First-principles data

YTa<sub>2</sub>Ga<sub>2</sub> in No. 139; DFT-r2SCAN; Ga 4p orbital occupancy per atom 2.4; band center ε_4p − E<sub>F</sub> of occupied Ga states -2.33 eV
CoAsTe in No. 14; DFT-r2SCAN; Te 5s orbital occupancy per atom 1.8; band center ε_5s − E<sub>F</sub> of occupied Te states -12.25 eV; Te 5p orbital occupancy per atom 4.1; band center ε_5p − E<sub>F</sub> of occupied Te states -4.16 eV
SrGa<sub>2</sub>Te<sub>4</sub> in No. 97; r²SCAN+rVV10; Ga 4s orbital occupancy per atom 1.2; centre of gravity of the occupied Ga 4s states with respect to the top of the valence band -6.62 eV; Ga 4p orbital occupancy per atom 1.9; Te 5s orbital occupancy per atom 1.7; centre of gravity of the occupied Te 5s states with respect to the top of the valence band -10.52 eV; Te 5p orbital occupancy per atom 4.5
LuPdIn in No. 189; DFT-r2SCAN; Lu 5d orbital occupancy per atom 2.0; band center ε_5d − E<sub>F</sub> of occupied Lu states -2.52 eV; Lu 4f orbital occupancy per atom 14; band center ε_4f − E<sub>F</sub> of occupied Lu states -5.16 eV; Pd 4d orbital occupancy per atom 9.3; band center ε_4d − E<sub>F</sub> of occupied Pd states -3.42 eV